Simulation summary

Compound  Symmetry  Case  Method  Remark  Result  observed
Zn5Te2SSe2  P1  P1 order with 39% unlike pairs  GW (G0W0@r2SCAN)  -  theoretical bandgap 2.35 eV  -
V2HfN  No. 36  on the lattice of HfTi2N  PBEsol+DMFT  -  maximum PM-phase persistent d-shell moment 0.942 μB; instantaneous d-shell moment (maximum over sites) 2.140 μB; mass enhancement m*/m 1.768  -
AgScBa2O4  No. 123  -  LMBJ  doubtful  directional harmonic mean hole mass ⟨1/mh*⟩⁻¹ 1.219 m_0  -
C26H8Br2F14N2O4  No. 2  -  LDA  doubtful  directional harmonic mean hole mass ⟨1/mh*⟩⁻¹ 4.503 m_0  -
Zr3LiO6  No. 8  -  HSE06  -  mean density of states in a window of roughly ±0.2 eV centred on EF 0.149 states/eV per atom  -
Ir5CrAs  No. 123  -  PET-OMat-S (machine-learned potential)  -  bulk elastic modulus 238 GPa  -
Zn2Au2Sr  No. 129  -  MACE-MPA-0 (machine-learned potential)  -  bulk elastic modulus 57 GPa  -
C12H4F4I2O2  No. 2  -  PET-MAD-S 1.6+D3(BJ) (machine-learned potential)  -  G_Hill 3.87 GPa; modulus of elasticity (Hill average) 10.28 GPa; Poisson's ratio (Hill) 0.327  -
Ta2MoWCo8  P-4m2  -  MS2  -  mean density of states in a window of roughly ±0.4 eV centred on EF 1.431 states/eV per atom  -
CaLaGaSn  Amm2  -  HSE06  -  bulk elastic modulus 50 GPa  -
AlPt4  No. 87  -  LDA  -  mean density of states in a window of roughly ±0.2 eV centred on EF 1.046 states/eV per atom  -
SrF2  No. 129  -  HSE06  -  ρ_calc 4.536 g/cm³; average nearest-neighbour interatomic distance 2.434 angstrom; cell parameter a 3.830 angstrom; c-axis lattice parameter 6.269 angstrom; average distance from the Sr site to its 9 nearest neighbors 2.611 angstrom  SrF2 (Fm-3m): density = 4.24 g/cm³ (293 K)
TaYN2O  No. 46  -  r²SCAN  -  minimum optical phonon frequency ω_min at the Γ point (imaginary modes negative) 82.27 cm⁻¹  -
HfTe2  No. 122  -  M06-HF  -  theoretical minimum direct band gap 6.446 eV  -
InFe4Ti  No. 216  +2.4% biaxial strain in the (111) plane, other dimensions held  LDA  doubtful  mean density of states in a window of roughly ±0.2 eV centred on EF 0.763 states/eV per atom; spin polarisation of the electronic states near the Fermi level -1.35 %; largest on-site spin moment 1.674 μB; magnetocrystalline anisotropy K per atom (K > 0 for an easy axis) 0.000 meV/atom; magnetocrystalline anisotropy energy per unit volume (positive values favor an easy axis) -0.004 MJ/m³; atomic orbital magnetic moment (most magnetic element) 0.045 μB  -
Sn3Ge2  Imm2  -  PBEsol  -  mean density of states in a window of roughly ±0.2 eV centred on EF 0.088 states/eV per atom  -